First-principles data

Nb-V-Fe compound Nb₂V₃Fe (P6₃/mmc) by r2SCAN -> avg. Bader vol. (Nb) 16.4 Å³, avg. Bader vol. (V) 12.9 Å³, avg. Bader vol. (Fe) 16.2 Å³
C₅H₆AgN₃O₃ (P1) by r²SCAN+rVV10 -> per-atom electron population of the occupied N(2p) states 3.2, band center ε_2p − E_VBM of occupied N states -6.33 eV, per-atom electron population of the occupied H(1s) states 0.6, band center ε_1s − E_VBM of occupied H states -6.89 eV
silver magnesium rhodium fluoride AgMgRhF₆ (P3̄1c) by r2SCAN -> elastic constant C11 103 GPa, elastic constant C12 57.9 GPa, elastic constant C13 44.4 GPa, elastic constant C33 54.6 GPa, elastic constant C44 17.0 GPa, elastic constant C15 4.8 GPa
tantalum silicide Ta₆Si₅ (Ibam) by r2SCAN -> resistivity–mean free path product along the worst axis 33.4 ×10⁻¹⁶ Ω m²
calcium indium selenide CaIn₄Se₇ (Pmn2₁) by r²SCAN+rVV10 -> rigidity modulus 10.2 GPa, Young's modulus of elasticity 26.0 GPa, Poisson ratio (ν) 0.27, mass per unit volume 4.72 g/cc, modulus of hydrostatic compression 18.6 GPa, universal elastic anisotropy index 1.0
Ti-Fe-Ru compound Ti₃FeRu₄ (P4/mmm) by r2SCAN -> N(EF) 0.30 per eV per atom
Y-Ga-Al compound YGa₂Al (Cmcm) by r2SCAN -> distance between nearest gallium atoms 2.54 Å, Ga–Al nearest-neighbor distance 2.67 Å, Y–Ga nearest-neighbor distance 2.99 Å
BaMo₂O₁₆P₄ (P2₁/c) by r²SCAN+U -> elastic constant C11 223 GPa, elastic constant C12 36.9 GPa, elastic constant C13 45.5 GPa, elastic constant C22 165 GPa, elastic constant C23 35.4 GPa, elastic constant C33 71.6 GPa
Mn4GaSnC2 (P-6m2) by r2SCAN -> avg. Bader vol. (Mn) 10.1 Å³, avg. Bader vol. (Ga) 17.3 Å³, avg. Bader vol. (Sn) 21.6 Å³, avg. Bader vol. (C) 10.0 Å³
AgAl5 (P4/mmm) by r2SCAN -> distance between nearest aluminum atoms 2.81 Å, Ag–Al nearest-neighbor distance 2.84 Å
strontium scandium molybdenum oxide Sr₄ScMoO₈ (P2/m) by r²SCAN+U -> per-atom electron population of the occupied Sc(3d) states 1.3, band center ε_3d − E_VBM of occupied Sc states -3.79 eV, per-atom electron population of the occupied Mo(4d) states 3.5, band center ε_4d − E_VBM of occupied Mo states -5.13 eV, per-atom electron population of the occupied O(2p) states 5.1, band center ε_2p − E_VBM of occupied O states -3.18 eV
Sc-Mg-Pd-Ag compound ScMgPdAg (F4̄3m) by r2SCAN -> reflectance trough wavelength 410 nm, minimum reflectance of the dip 34 %
Zr-Bi compound Zr₄Bi₃ (I4̄3d) by r2SCAN -> Fermi-level DOS including spin-orbit effects 0.84 per eV per atom
cation-ordered orthorhombic zinc titanium nitride by r²SCAN with spin–orbit coupling -> energy separation of the spin-split valence bands 5 meV, conduction-band spin splitting 2 meV
Y3Ag3SbS8 (R-3m) by r2SCAN -> rigidity modulus 18.6 GPa, Young's modulus of elasticity 50.7 GPa, Poisson ratio (ν) 0.36, mass per unit volume 4.73 g/cc, modulus of hydrostatic compression 58.3 GPa, universal elastic anisotropy index 3.2
C₃H₃CuN₂ (P2₁/c) by r²SCAN+rVV10 -> elastic constant C11 44.3 GPa, elastic constant C12 16.2 GPa, elastic constant C13 13.5 GPa, elastic constant C22 21.4 GPa, elastic constant C23 11.2 GPa, elastic constant C33 14.0 GPa